{"formula": "CuCrNI", "sg": "#160", "case": "P = 4 GPa", "xc": "rev-vdW-DF2", "remark": "not the ground state", "DOS within ~0.2 eV of E_F [states/eV per atom]": 0.596, "mean carrier speed at the Fermi energy [10⁵ m/s]": 2.281, "DOS spin polarization near E_F [%]": 64.68, "highest spin magnetic moment among all atomic sites [μ_B]": 2.920}
{"formula": "Mg4AuBi2Sb3", "sg": "#6", "case": "[100] axis strained by +2.4%, remaining dimensions unchanged", "xc": "DFT (PBE)", "DOS within ~0.2 eV of E_F [states/eV per atom]": 0.102, "strain-induced change in total energy [meV/atom]": 2.017, "uniaxial tensile stress (negative in compression) [GPa]": 0.869}
{"formula": "SrBaRhO4", "sg": "I4mm", "xc": "SCAN", "remark": "doubtful", "DOS within ~0.2 eV of E_F [states/eV per atom]": 0.620, "highest spin magnetic moment among all atomic sites [μ_B]": 0.000}
{"formula": "Hf2ZrMoC4", "sg": "#12", "case": "[100]–[010] shear strain: +1.5%", "xc": "DFT (PBE)", "DOS within ~0.2 eV of E_F [states/eV per atom]": 0.361, "strain-induced change in total energy [meV/atom]": 1.753, "shearing stress [GPa]": 3.122}
{"formula": "NbSSe", "case": "ultrathin sheet", "xc": "WC", "DOS within ~0.2 eV of E_F [states/eV per atom]": 0.893}
{"formula": "Pd3IrPt2Ge3", "sg": "#6", "case": "(010)-plane biaxial strain: +3%", "xc": "PBEsol+SOC", "DOS within ~0.2 eV of E_F [states/eV per atom]": 0.383}
{"formula": "PdNiGeSi", "sg": "#6", "case": "[100]–[010] shear strain: +5.4%", "xc": "DFT-LDA", "DOS within ~0.2 eV of E_F [states/eV per atom]": 0.265, "strain-induced change in total energy [meV/atom]": 12.55, "shearing stress [GPa]": 5.479}
{"formula": "In2AuAlSb4", "sg": "P-4m2", "xc": "revTPSS", "DOS within ~0.2 eV of E_F [states/eV per atom]": 0.435}
{"formula": "B2 CoAl", "sg": "#221", "xc": "AM05", "DOS within ~0.2 eV of E_F [states/eV per atom]": 0.425, "mean carrier speed at the Fermi energy [10⁵ m/s]": 3.283}
{"formula": "HfTaNb2N4", "sg": "#10", "case": "P = 2.5 GPa", "xc": "LAK", "DOS within ~0.2 eV of E_F [states/eV per atom]": 0.382}
{"formula": "BaTl2", "sg": "#194", "xc": "DFT (PBEsol)", "remark": "doubtful", "DOS within ~0.2 eV of E_F [states/eV per atom]": 0.197}
{"formula": "VNbCSi", "sg": "#160", "xc": "r2SCAN meta-GGA", "DOS within ~0.2 eV of E_F [states/eV per atom]": 0.893, "mean carrier speed at the Fermi energy [10⁵ m/s]": 3.560}
{"formula": "Co2Cu", "sg": "#164", "case": "(0001)-plane biaxial strain: -1%", "xc": "DFT (PBEsol)", "DOS within ~0.2 eV of E_F [states/eV per atom]": 0.764, "mean carrier speed at the Fermi energy [10⁵ m/s]": 3.666, "DOS spin polarization near E_F [%]": -55.89, "highest spin magnetic moment among all atomic sites [μ_B]": 1.551, "direction-averaged in-plane stress σ_ip (positive for tension) [GPa]": -4.850}
{"formula": "LaB6", "sg": "Pm-3m", "case": "+3% shear strain between [110] and [001]", "xc": "DFT (PBEsol)", "DOS within ~0.2 eV of E_F [states/eV per atom]": 0.138}
{"formula": "Mo3Co", "sg": "#123", "case": "at the lattice parameters of Fe3Co", "xc": "DFT (PBEsol)", "DOS within ~0.2 eV of E_F [states/eV per atom]": 1.086, "mean carrier speed at the Fermi energy [10⁵ m/s]": 4.080, "DOS spin polarization near E_F [%]": -8.65, "highest spin magnetic moment among all atomic sites [μ_B]": 0.641}
{"formula": "Sr2HfMoN4", "sg": "#12", "xc": "DFT (PBEsol)", "DOS within ~0.2 eV of E_F [states/eV per atom]": 0.452}
{"formula": "ScNi5", "sg": "P6/mmm", "case": "-2.4% uniaxial strain along [0001]", "xc": "RPBE", "DOS within ~0.2 eV of E_F [states/eV per atom]": 0.970, "DOS spin polarization near E_F [%]": -36.76, "highest spin magnetic moment among all atomic sites [μ_B]": 0.408, "strain-induced change in total energy [meV/atom]": 6.677, "uniaxial tensile stress (negative in compression) [GPa]": -6.389}
{"formula": "W3GaC", "sg": "Pm-3m", "case": "on the lattice of Mn3GaC", "xc": "r2SCAN meta-GGA", "DOS within ~0.2 eV of E_F [states/eV per atom]": 0.422}
{"formula": "CuSnO2", "sg": "P4mm", "xc": "LDA+U", "DOS within ~0.2 eV of E_F [states/eV per atom]": 0.434, "mean carrier speed at the Fermi energy [10⁵ m/s]": 3.234}
{"formula": "Nb4N", "sg": "#221", "xc": "AM05", "DOS within ~0.2 eV of E_F [states/eV per atom]": 0.944}
{"formula": "OsCoSb4", "sg": "#10", "case": "(001)-plane biaxial strain: +1%", "xc": "DFT (PBE)", "remark": "doubtful", "DOS within ~0.2 eV of E_F [states/eV per atom]": 0.188}
{"formula": "W2MoGe3Si3", "sg": "Cm", "case": "-1.5% uniaxial strain along [001]", "xc": "DFT (PBE)", "DOS within ~0.2 eV of E_F [states/eV per atom]": 0.148, "strain-induced change in total energy [meV/atom]": 4.193, "uniaxial tensile stress (negative in compression) [GPa]": -6.259}
{"formula": "HfZr4CN4", "sg": "#160", "xc": "rSCAN", "DOS within ~0.2 eV of E_F [states/eV per atom]": 0.305}
{"formula": "RuIrO4", "sg": "#65", "case": "(100)-plane biaxial strain: -0.75%", "xc": "r2SCAN meta-GGA", "DOS within ~0.2 eV of E_F [states/eV per atom]": 0.430, "strain-induced change in total energy [meV/atom]": 2.784, "direction-averaged in-plane stress σ_ip (positive for tension) [GPa]": -5.421}